## PtCu2 in I4/mmm, (001) surface, 4.9 Å film
DFT-PBEsol results
electronic density of states near the Fermi level (within about 0.2 eV): 0.486 states/eV per atom

## Fe2O3 in R-3c, (0001) surface, 6.6 Å film
DFT-PBEsol results
electronic density of states near the Fermi level (within about 0.2 eV): 0.781 states/eV per atom
spin polarisation near the Fermi level: -92.17 %

## Cu3Sn in P63/mmc, (0001) surface, 8.5 Å film
DFT (LDA) results
electronic density of states near the Fermi level (within about 0.2 eV): 0.280 states/eV per atom

## LiAg2 in P2/m, (001) surface, 6.7 Å film
DFT (r2SCAN) results
remark: doubtful
electronic density of states near the Fermi level (within about 0.2 eV): 0.320 states/eV per atom

## ZrTiC2 in R-3m
DFT-PBE results
electronic density of states near the Fermi level (within about 0.2 eV): 0.155 states/eV per atom
avg. Fermi velocity v_F: 5.491 10⁵ m/s

## Ag-Ni-Sn compound Ag2Ni3Sn2 in Cm, #8, (010) surface, 10.0 Å thick
DFT (LDA) results
electronic density of states near the Fermi level (within about 0.2 eV): 0.668 states/eV per atom

## TiVW2N2 (titanium vanadium tungsten nitride) in Imm2, #44, (100) surface, 6.3 Å thick
DFT-PBE results
electronic density of states near the Fermi level (within about 0.2 eV): 0.749 states/eV per atom

## CoFe in R-3m, (10-10) surface, 5.0 Å film
DFT-PBEsol results
remark: doubtful
electronic density of states near the Fermi level (within about 0.2 eV): 1.288 states/eV per atom

## Mg2Sn2As3 (magnesium tin arsenide) in R3m, #160
DFT (LDA) results
electronic density of states near the Fermi level (within about 0.2 eV): 0.331 states/eV per atom

## tantalum, (001) film, ≈10-Å-thick layer
DFT-PBE results
electronic density of states near the Fermi level (within about 0.2 eV): 0.863 states/eV per atom

## Ba-In-Bi compound Ba2InBi in Amm2, #38, (110) surface, 5.4 Å thick
revPBE results
electronic density of states near the Fermi level (within about 0.2 eV): 0.749 states/eV per atom

## 1T-chromium ditelluride in P-3m1, #164, sheet, 2-layer-thick film
DFT (LDA) results
electronic density of states near the Fermi level (within about 0.2 eV): 0.634 states/eV per atom
spin polarisation near the Fermi level: 51.42 %
largest local spin magnetic moment μ_spin: 2.848 Bohr magnetons